When a (11-20)-oriented surface of KBiSSe in R3m (10.4 Å film) is calculated with r2SCAN+rVV10, the electron affinity is 3.07 eV.

When a (001)-oriented surface of magnesium sulfide in P4$_2$/mnm (10.2 Å film) is calculated with LDA, the electron affinity is 2.95 eV.